Computed values

Q: What does MACE-MPA-0 (machine-learned potential) give for Pb7SnS6Se2 in P2/m (+1.5% biaxial strain in the (100) plane)?
A: The elastic strain energy is 3.195 meV per atom and the mean in-plane stress (negative in compression) is 1.214 GPa.

Task: estimate the HSE06 result for FeSeO in P21/c (+2.4% biaxial strain in the (100) plane, other dimensions held).
Answer: elastic strain energy 14.35 meV per atom and mean in-plane stress (negative in compression) 7.536 GPa

Task: estimate the PBEsol result for Sr2Cu2ZrSe5 in C2/m (uniaxially strained by +3% along [010]).
Answer: elastic strain energy 5.921 meV per atom and applied uniaxial stress (σ > 0 for tension) 2.848 GPa

Q: What does r2SCAN give for Sr2MgH6 in P-3m1 (uniaxially strained by -1% along [11-20])?
A: The elastic strain energy is 0.404 meV per atom and the applied uniaxial stress (σ > 0 for tension) is -0.941 GPa.

Task: estimate the vdW-DF2 result for kesterite Cu2ZnSnSe4 (uniaxial [100] strain of -3%, laterally clamped).
Answer: elastic strain energy 4.713 meV per atom and applied uniaxial stress (σ > 0 for tension) -1.885 GPa

Task: estimate the PBEsol result for α-PbO2 in Pbcn (uniaxially strained by +0.8% along [001]).
Answer: elastic strain energy 0.252 meV per atom and applied uniaxial stress (σ > 0 for tension) 0.940 GPa

Task: estimate the EAM (force field) result for Ni2AgCu5 in C2/m (+2% equibiaxial strain in (010)).
Answer: elastic strain energy 5.018 meV per atom and mean in-plane stress (negative in compression) 3.231 GPa

Q: What does r2SCAN give for Ni3CuAl2 in P3m1 (-2.4% biaxial strain in the (11-20) plane) (remark: doubtful)?
A: The elastic strain energy is 13.10 meV per atom.

Task: estimate the non-SCC DFTB (tight binding) result for SiO2 in P1 (uniaxially strained by +2% along [100]).
Answer: elastic strain energy 2.201 meV per atom and applied uniaxial stress (σ > 0 for tension) 2.210 GPa

Task: estimate the rigid-ion Morse (force field) result for MgZn2O3 in P3m1 (uniaxially strained by -1.2% along [11-20]).
Answer: elastic strain energy 0.532 meV per atom and applied uniaxial stress (σ > 0 for tension) -1.210 GPa

Task: estimate the SevenNet-0 (machine-learned potential) result for TaWIr6 in P-6m2 (+2% biaxial (0001) strain at constant perpendicular cell length).
Answer: elastic strain energy 26.15 meV per atom and mean in-plane stress (negative in compression) 13.31 GPa

Task: estimate the PET-OMAD-S (machine-learned potential) result for Ba2CuO3 in Immm (uniaxial [010] strain of +2.4%, laterally clamped).
Answer: elastic strain energy 3.857 meV per atom and applied uniaxial stress (σ > 0 for tension) 3.107 GPa

Task: estimate the PBEsol result for CsY2TlTe4 in P-6m2 (-1.2% equibiaxial strain in (0001)).
Answer: elastic strain energy 1.911 meV per atom and mean in-plane stress (negative in compression) -0.682 GPa

Task: estimate the LDA result for SrCd2As2 in P-3m1 (+0.8% uniaxial strain along [0001]).
Answer: elastic strain energy 0.397 meV per atom and applied uniaxial stress (σ > 0 for tension) 0.641 GPa

Task: estimate the r2SCAN result for InAl3BAs5 in R3m (+0.75% shear strain between [11-20] and [1-100]) (remark: doubtful: the k-mesh, or the interpolation on it, may be too coarse).
Answer: elastic strain energy 0.104 meV per atom and shearing stress (τ) 0.238 GPa

Task: estimate the PET-MAD-S 1.6 (machine-learned potential) result for CdSnZn2Te4 in I-4 (+1.5% equibiaxial strain in (001)).
Answer: elastic strain energy 1.435 meV per atom and mean in-plane stress (negative in compression) 0.459 GPa